Calculated properties

[r2SCAN+rVV10, from the optical spectrum] BiPtSr [Pnma]: plasma energy of the free electrons = 3.08 eV
[r2SCAN, from the optical spectrum] SSeTa [R3m]: plasma energy of the free electrons = 3.43 eV
[r2SCAN+rVV10, from the optical spectrum] Sb2Zr [P4/nmm]: plasma energy of the free electrons = 4.20 eV
[r2SCAN, from the optical spectrum] LiBa4O3 [R-3m]: plasma energy of the free electrons = 2.66 eV
[r2SCAN, from the optical spectrum] orthorhombic CaMoO3: plasma energy of the free electrons = 2.34 eV
[r2SCAN, from the optical spectrum] PScZr [Pnma]: plasma energy of the free electrons = 2.07 eV
[r2SCAN, from the optical spectrum] Ba5Cu42P10 [Pmm2]: plasma energy of the free electrons = 4.34 eV
[r2SCAN, from the optical spectrum] GeMg2Ru [F-43m]: plasma energy of the free electrons = 5.56 eV
[PBEsol, from the optical spectrum] Li4Al4Si3 [Immm], wavelength: 300, thickness: 10: plasma energy of the free electrons = 5.43 eV
[r2SCAN, from the optical spectrum] Cu5Li9Si5 [R3m]: plasma energy of the free electrons = 5.62 eV
[r2SCAN, from the optical spectrum] Al3Pd4Zn [R3]: plasma energy of the free electrons = 5.64 eV
[r2SCAN, from the optical spectrum] Th2CSb [R-3m]: plasma energy of the free electrons = 3.05 eV
[r2SCAN, from the optical spectrum] NiSbV [P63/mmc]: plasma energy of the free electrons = 3.32 eV
[r2SCAN+rVV10, from the optical spectrum] CGeY3 [Pm-3m]: plasma energy of the free electrons = 3.45 eV
[r2SCAN, from the optical spectrum] Zr5Pb3Sb [P63/mcm]: plasma energy of the free electrons = 2.69 eV
[r2SCAN, from the optical spectrum] MgPdSn [Pnma]: plasma energy of the free electrons = 4.15 eV
[PBEsol, from the optical spectrum] Pb2SnSr [P4/mmm], wavelength: 532, thickness: 10: plasma energy of the free electrons = 4.29 eV
[r2SCAN, from the optical spectrum] AlB4Lu [Pbam]: plasma energy of the free electrons = 4.21 eV
[r2SCAN, from the optical spectrum] In2Mg [I4/mmm]: plasma energy of the free electrons = 9.28 eV
[r2SCAN, from the optical spectrum] L12 YAl3 [Pm-3m], wavelength: 555, thickness: 10: plasma energy of the free electrons = 5.93 eV
[r2SCAN, from the optical spectrum] F2I2Ir [Cmmm]: plasma energy of the free electrons = 3.18 eV
[r2SCAN, from the optical spectrum] MoS4Ta [P3m1], wavelength: 633, thickness: 10: plasma energy of the free electrons = 3.31 eV
[PBEsol, from the optical spectrum] LaIr2Si2 [I4/mmm], wavelength: 633, thickness: 10: plasma energy of the free electrons = 4.00 eV
[r2SCAN, from the optical spectrum] CNb2Se2 [P-3m1]: plasma energy of the free electrons = 3.07 eV